α-cristobalite SiO$_{2}$(101) with 4.9 Q3 silanols (single Si-OH) per nm², reaction O-V(NMe2)3* → O-VH(NMe2)2* + MeN=CH2 (β-hydride elimination; following O-H* + V(NMe2)4 → O-V(NMe2)3* + HNMe2; the grafted V is bonded to one O of the surface), 1.63 nm² slab cell
functional: transition-state theory on ωB97M-V//r2SCAN+rVV10
remark: not checked against measurements; the products lie above the transition state; the reference surface isn't in its lowest form
log10 k (s⁻¹) for barrier crossing from the initial state of the path, 100 °C: -14.8
log10 k (s⁻¹) for barrier crossing from the initial state of the path, 200 °C: -9.0
log10 k (s⁻¹) for barrier crossing from the initial state of the path, 300 °C: -5.3
log10 k (s⁻¹) for barrier crossing from the initial state of the path, 400 °C: -2.6

β-Si$_{3}$N$_{4}$(0001) with surface Si-H and NH densities of 6.0 and 6.0 nm⁻², etch step (*N)2(*NH)SiH + HF(g) + H2O(g) → (*N)(*NH)SiHF + *NH + H2O(g) (HF breaking the Si-N back bond (to *N), with H2O as the proton's relay), periodic slab with a lateral area of 1.50 nm²
functional: transition-state theory on HSE06-D3(BJ)//r2SCAN+rVV10 with a ωB97M-V cluster correction
remark: r2SCAN+rVV10 missed its lab check on barriers
log10 k (k in s⁻¹, reaction from the adsorbed state, 25 °C): -3.6
log10 k (k in s⁻¹, reaction from the adsorbed state, 250 °C): 3.3
log10 k (k in s⁻¹, reaction from the adsorbed state, 600 °C): 7.0